DFT results

r²SCAN gives Si28B4C31 (P-43m, No. 215) a density of 3.11 g/cm³, an energy above competing phases of 44 meV/atom and a cohesive energy of 6.45 eV/atom.